transition-state theory on optB88-vdW//r2SCAN+rVV10 (no better than guessing on published processes) predicts that the initial uptake of HfCl4 after the inhibitor acetylacetone (enol) (100 Pa; a layer with a one-molecule gap in each cell wherever it stays) on bare Cu(111) versus AlN(0001), with NH2 on three in four of the top Al atoms and NH3 on the rest (precursor at 10 Pa) (remark: r2SCAN+rVV10 missed its lab check on sticking probabilities; first steps on ideal surfaces, not a film's selectivity; the limits are for a further step that takes 1 s or no time; this approach missed its lab check on selectivity; uptake on Cu(111) may be too high) has a lower bound on log10 of the ratio of uptake rates, Cu(111) to AlN, at 150 °C of -8.0, a lower bound on log10 of the ratio of uptake rates, Cu(111) to AlN, at 250 °C of -9.3, a lower bound on log10 of the ratio of uptake rates, Cu(111) to AlN, at 350 °C of -9.6, an upper limit of the log10 uptake-rate ratio Cu(111)/AlN at 150 °C of 0.0, an upper limit of the log10 uptake-rate ratio Cu(111)/AlN at 250 °C of 0.3 and an upper limit of the log10 uptake-rate ratio Cu(111)/AlN at 350 °C of 0.9.